Simulation summary

When Sc3Ag [Imma] is calculated with r2SCAN, the real part of the dielectric function at 633 nm is -2.4 and the imaginary relative permittivity (2nk) at 633 nm is 17.

When Zr5S8 [R-3m] is calculated with r2SCAN, the real part of the dielectric function at 633 nm is 1.4 and the imaginary relative permittivity (2nk) at 633 nm is 2.6.

When Sc2Cu2P3 [C2/m] is calculated with r2SCAN, the real part of the dielectric function at 633 nm is 8.6 and the imaginary relative permittivity (2nk) at 633 nm is 21.

When SrCuZn [#187] is calculated with r2SCAN, the real part of the dielectric function at 633 nm is -12 and the imaginary relative permittivity (2nk) at 633 nm is 9.1.

We ran r2SCAN on Cs3Pb4F12 [Im-3m] and found that its real part of the dielectric function at 633 nm is 1.8 and its imaginary relative permittivity (2nk) at 633 nm is 0.06.

When NbNiB2 [#62] is calculated with r2SCAN, the real part of the dielectric function at 633 nm is 4.8 and the imaginary relative permittivity (2nk) at 633 nm is 19.

We ran r2SCAN on Y2Ir4ZnSn3 [P-4m2] and found that its real part of the dielectric function at 633 nm is 0.95 and its imaginary relative permittivity (2nk) at 633 nm is 18.

When MgPd3 [#139] is calculated with r2SCAN, the real part of the dielectric function at 633 nm is -1.1 and the imaginary relative permittivity (2nk) at 633 nm is 23.

When CaAg4Au8 [#139] is calculated with r2SCAN, the real part of the dielectric function at 633 nm is -15 and the imaginary relative permittivity (2nk) at 633 nm is 8.2.

When La2Pd4CuSb3 [#115] is calculated with r2SCAN, the real part of the dielectric function at 633 nm is 3.7 and the imaginary relative permittivity (2nk) at 633 nm is 13.

We ran r2SCAN on Zr2RuGa3 [#194] and found that its real part of the dielectric function at 633 nm is 3.6 and its imaginary relative permittivity (2nk) at 633 nm is 22.

When Zr5Mn4In [P4/mmm] is calculated with r2SCAN, the real part of the dielectric function at 633 nm is -2.2 and the imaginary relative permittivity (2nk) at 633 nm is 20.